GaTlLi2Se4 (I-42m), +4.5% [001]/[110] shear strain | DFT-HSE06 | calculated E_gap: 1.54 eV
AlSrBa2O (P4/mmm) | LAK | calculated E_gap: 0.00 eV
P4Ta2O11 (P-1) | DFT-PBEsol | calculated E_gap: 2.36 eV
SbPbF7 (P-1) | DFT (LDA) | calculated E_gap: 3.81 eV
Ni2Au3Sr (P6/mmm) | DFT-HSE06 | calculated E_gap: 0.00 eV
SiSn (P4122) | MS2 | calculated E_gap: 0.32 eV
Ni8IrCoNb2 (P-4m2), -1.6% [100] uniaxial strain | DFT-r2SCAN | calculated E_gap: 0.00 eV
Ni3Sb2 (Ibam), +2% biaxial strain in the (001) plane, other dimensions held | DFT-r2SCAN | calculated E_gap: 0.00 eV
arsenopyrite-type RhSb2, -2.4% [100] uniaxial strain | N12 | calculated E_gap: 0.00 eV
Ag6SrAs2 (P4/mmm), pressurized to 3 GPa | vdW-DF2 | calculated E_gap: 0.00 eV
Li3PSe4 (Pmn2_1) | AM05 | calculated E_gap: 1.93 eV
Cr3Si-type AlMo3 | DFT-r2SCAN | calculated E_gap: 0.00 eV; vs measured: band gap = 0 eV (A15, a metal, no gap)